We ran rev-vdW-DF2 on Mo(110)-adsorbed Mo((CH₃)₃CN)Cl₂ (remark: this method missed its lab check; a bond is so stretched that an adsorbate may be little more than its pieces; some starts fell apart, so it may be short-lived) and found that its formation energy referenced to solid Mo and gas-phase CH₄, NH₃, HCl and H₂ is -1.36 eV.

When the reaction [C4H9O3P]H* + Hf(NMe2)4 → [C4H9O3P]Hf(NMe2)3* + HNMe2 (Hf(NMe2)4 = tetrakis(dimethylamido)hafnium) at a full inhibitor layer of butylphosphonic acid (bound by BuPO3H2 + OH* → PC4H10O3* + H2O; 5.4 per nm²) on a-Al₂O₃ with a surface OH coverage of 7.2 per nm² (at a gas pressure of 10 Pa, in a 1.11 nm² simulation cell) is calculated with transition-state theory on optB88-vdW//r²SCAN+rVV10 (remark: not checked against measurements; a chelated product may be lower; a product has no bond to the surface, and might desorb; from a constrained structure, not a true saddle; one patch of a glass that a learned potential made; other bonds change too; the reference layer relaxed to a lower form; the slab has a lower form; the top may be a constrained point on the way into the layer; with estimated vibrations), the log10 of the reverse rate constant in s⁻¹ at 250 °C is -0.3.

When a single Cu adatom at a B step (with a triangular microfacet), with Ni in every second site of its edge, of Cu(111) is calculated with transition-state theory on r²SCAN+rVV10 (remark: this method missed its lab check on barriers; the added element's arrangement is assumed), the k_edge per path for hopping along the step foot (T = 25 °C) is 150000 s⁻¹, the k_edge per path for hopping along the step foot (T = 100 °C) is 4.2e+06 s⁻¹, the k_edge per path for hopping along the step foot (T = 250 °C) is 1.9e+08 s⁻¹ and the k_edge per path for hopping along the step foot (T = 400 °C) is 1.5e+09 s⁻¹.

We ran LAK on r²SCAN geometries on an O atom (bonded to 1 In, 1 Ga and 2 Zn at 2.01 to 2.21 Å) in non-crystalline In–Ga–Zn oxide with [In]:[Ga]:[Zn] = 1:3:2 (quenched structure 4, no defects) (remark: such values missed their lab check; a learned potential made the glass) and found that its ¹⁷O quadrupole coupling constant (C_Q) is -2.21 MHz.

When the reaction HiPr-amd* → iPr-amd* + H* on Ni/Si-terminated NiSi(111) (HiPr-amd: N,N'-diisopropylacetamidine, iPr-amd: N,N'-diisopropylacetamidinate) is calculated with RPBE//rev-vdW-DF2, the transition-state energy relative to the adsorbed reactant is 0.71 eV and the saddle-point energy with respect to the gaseous reactant is 0.46 eV.

We ran PBEsol + Kubo-Greenwood on a random distribution of Al on the Ir sublattice of IrAl (space group #221) (c = 6.1/100 per lattice site, or 12% relative to Ir sites only, static ions, directional average) (remark: not checked against measurements; over 15% unsure, as the sampled cells differ; the extrapolation to zero broadening is over 20% unsure; spin-orbit coupling, which is left out, would probably raise it) and found that its residual resistivity ρ0 is 92.7 micro-ohm cm and its residual resistivity per unit defect concentration is 15 μΩ cm per % of sites.

We ran r2SCAN on an O atom (bonded to 4 In at 2.12 to 2.20 Å) in amorphous In-Ga-Zn oxide (In:Ga:Zn = 4:1:1) (defect-free, quenched sample 1) (remark: such values missed their lab check; a learned potential made the glass) and found that its ¹⁷O quadrupole coupling constant (C_Q) is -1.39 MHz and its EFG asymmetry parameter η is 0.66.

We ran ωB97X-D3(BJ) on gaseous SiHFClBr (name: bromochlorofluorosilane) and found that its Hirshfeld charge on Si is 0.41 e, its Hirshfeld charge on H is -0.05 e, its Hirshfeld charge on F is -0.19 e, its Hirshfeld charge on Cl is -0.09 e and its Hirshfeld charge on Br is -0.07 e.

We ran rev-vdW-DF2//r²SCAN+rVV10 on the reaction O-Hf(OEt)3* + H2O → O-Hf(OH)(OEt)2* + EtOH (co-reactant's ligand exchange; following O-H* + Hf(OEt)4 → O-Hf(OEt)3* + EtOH; the grafted Hf is bonded to one O and one OH of the surface) on α-cristobalite SiO₂(101) surface with a single-silanol density of 4.9 nm⁻² (surface supercell of 1.63 nm²) (remark: not checked against measurements) and found that its pre-reaction adsorption energy, negative when bound is -0.79 eV, its reaction energy with both reactants and products at infinite separation is 0.42 eV, its reaction energy at the most stable site found, from separated reactants to separated products is 0.11 eV, its reaction energy to the adsorbed product state, referenced to the separated reactants, before desorption is -0.63 eV and its E_des of the gaseous product is 1.05 eV.

We ran harmonic transition-state theory on optB88-vdW//rev-vdW-DF2 on the dissociation of adsorbed Ti(NH₂)I₃ into adsorbed Ti(NH)I₃ and H on the N/Ti-terminated TiN(100) surface (remark: the same calculation in rev-vdW-DF2 missed its lab check on barriers) and found that its lg(k_fwd/s⁻¹) at 200 °C is 0.2, its lg(k_fwd/s⁻¹) at 300 °C is 2.4, its lg(k_fwd/s⁻¹) at 400 °C is 4.0 and its log10 of the site-normalized backward rate constant in s⁻¹ at unit coverages, 300 °C is 6.2.

When O⁺ fragment ion production via e⁻ + WOBr₂ → WBr₂ + O⁺ + 2e⁻ in the gas phase is calculated with CCSD(T)//ωB97X-D3(BJ) (remark: not checked against measurements; some of this molecule's thresholds have a large triples correction; a ground state's spin is unsure), the 0 K thermochemical threshold energy is 21.21 eV.

When monoclinic (P21/c) HfO2 with P on 12.5% of the cation sites and compensating vacancies on 3.12% of the cation sites (stress-free, one quasi-random Hf27P4O64 cell) is calculated with r²SCAN+rVV10, the density ρ is 9.019 g/cm3 and the effective polar phonon wavenumber is 340 cm-1.

When the removal of one surface atom as TiF4(g) on hydroxylated anatase TiO2(001), with 4.7 terminal OH per nm², after replacing 4.7 OH per nm² by F (1.28 nm² cell) is calculated with HSE06//r²SCAN+rVV10 (remark: not checked against measurements; an upper bound), the removal energy at the easiest site found, with any ligands taken from the surface is 5.54 eV.

When thermal ALD of Ru on Ru(101̄5) from alternating pulses of (EtCp)2Ru and N₂H₄ (doses: 10 Pa for 2 s then 100 Pa for 10 s, with 5 s purges) is calculated with a mean-field microkinetic model on optB88-vdW//rev-vdW-DF2 (worse than guessing on published processes) (remark: this model missed its lab check; every site acts as a step edge in the model; the precursor already loosens a ligand as it lands; the model has no sink for the precursor's carbon, so any that stays limits growth; no growth of Ru, with solid C favoured; that may be false, as this functional puts deposition too far uphill), the net Ru gain per ALD cycle at a substrate temperature of 200 °C is 0.00 atoms/nm².

We ran CCSD(T)//ωB97X-D3(BJ) on gaseous HCNH (name: iminomethyl radical) (remark: not checked against measurements) and found that its ionisation energy (vertical) is 8.55 eV and its VDE (anion) is 0.77 eV.

When the CFBr₂⁻ + F dissociation channel of isolated CF₂Br₂⁻ is calculated with ωB97M-V//ωB97X-D3(BJ) (remark: not checked against measurements), the 0 K dissociation energy is 3.71 eV.

We ran optB88-vdW//rev-vdW-DF2 on the dissociation of adsorbed CHC into adsorbed C2 and H on Ir(111) (remark: the same calculation in rev-vdW-DF2 missed its lab check) and found that its transition-state energy relative to the adsorbed reactant is 1.53 eV.

When the O atom (of those within 4 Å) whose 1s level changes most at an O vacancy (charge +2) in non-crystalline In–Ga–Zn oxide with [In]:[Ga]:[Zn] = 2:1:1 is calculated with HSE06 on r²SCAN geometries (remark: such values missed their lab check; a learned potential made the glass; some sites aren't minima in HSE06; some sites include a lasting rearrangement of the glass), the average magnitude of C_Q = e²qQ/h for ¹⁷O over the 3 sites with a bonding environment of 2 In and 2 Zn is 2.98 MHz and the size of the quadrupole coupling C_Q of ¹⁷O (mean over the 5 sites where it's bonded to 1 In, 1 Ga and 1 Zn) is 4.65 MHz.

We ran r²SCAN+rVV10 on the etch step (*Ge)2Si(OH)2 + H2O(g) → (*Ge)Si(OH)3 + *GeH (H2O breaking the Si-Ge back bond; once the site has reacted with 1 H2O) on Si0.5Ge0.5(100)-(2×1), with one H on each dimer atom (at the Si that starts bonded to O at 1.64, O at 1.65, Ge at 2.38 and Ge at 2.39 Å, whose 2.38 Å bond breaks, 1.22 nm² cell) (remark: not checked against measurements; one random arrangement of the alloy) and found that its initial-state adsorption energy Ead (negative for binding) is -0.51 eV and its product energy minus the sum of the isolated reactant energies is -0.77 eV.

When the reaction Hf(OiPr)4 → C12H27HfO4* + H* (by C-H scission; Hf(OiPr)4 = tetraisopropoxohafnium) on bare C54-phase TiSi₂(001) (at a gas pressure of 10 Pa, in a 1.57 nm² simulation cell) is calculated with transition-state theory on r²SCAN+rVV10 (remark: this method missed its lab check on sticking probabilities; includes a rearrangement of the surface; the slab has a lower form; with estimated vibrations), the Arrhenius activation energy of the reaction from the adsorbed state at 250 °C is 0.94 eV, the log10 of the forward prefactor in s⁻¹ at 250 °C, with the adsorbed state as the initial state is 12.1 and the log k (base 10, k in s⁻¹) for the surface reaction from the adsorbed state at 250 °C is 3.0.

When interstitial F in InGaZnO4 (space group P2/m) (with its cations ordered, in its lowest form at each charge) is calculated with HSE06 (remark: not checked against measurements), the ΔEf (q = -1, EF = E_VBM) at a hydrostatic volume change ΔV/V0 = -1.5% is 100 meV, the ΔEf (q = -1, EF = E_VBM) at a hydrostatic volume change ΔV/V0 = +1.5% is -105 meV, the change in defect formation energy at -2% biaxial strain in the (001) plane for charge state -1, with the Fermi level at the VBM is 376 meV, the change in defect formation energy at +2% biaxial strain in the (001) plane for charge state -1, with the Fermi level at the VBM is -411 meV, the ΔEf (q = -1, EF = E_VBM) at -1% strain under uniaxial stress along [100] is 46 meV and the ΔEf (q = -1, EF = E_VBM) at +1% strain under uniaxial stress along [100] is -44 meV.

We ran binary-encounter-Bethe (BEB) theory on Hartree-Fock orbitals with an ωB97M-V threshold on gaseous GeH3(SiMe3) (name: (trimethylsilyl)germane) (remark: not checked against measurements) and found that its total EI cross section (10 eV) is 0.117 Å², its total EI cross section (12 eV) is 0.577 Å², its total EI cross section (15 eV) is 2.32 Å², its total EI cross section (20 eV) is 6.39 Å², its total EI cross section (30 eV) is 12.0 Å² and its total EI cross section (50 eV) is 16.0 Å².

When V_PtV_Al in Pt₂Al₃ (space group #164) is calculated with r2SCAN (remark: not checked against measurements; a lower path may exist), the ΔVm for basal-plane hops is -6.1 Å3, the ν* (Vineyard), ⊥ c is 950 THz and the magnitude of the imaginary frequency at the saddle point for basal-plane migration is 2.2 THz.

When a Zn atom (bonded to 4 O; 3.83 Å from the defect) at interstitial H (charge -1; as a hydroxyl; nearest metals Zn at 2.3 Å, In at 2.5 Å, In at 2.8 Å, Zn at 2.8 Å and Ga at 3.1 Å) in non-crystalline In–Ga–Zn oxide with [In]:[Ga]:[Zn] = 1:1:2 is calculated with HSE06 on r²SCAN geometries (remark: such values missed their lab check; a learned potential made the glass; it may ionize in a larger cell; metals trap two of the electrons, and in HSE06 such forms are almost never as stable as charge +1; includes a lasting rearrangement of the glass), the zinc-67 quadrupolar coupling C_Q is 23.5 MHz.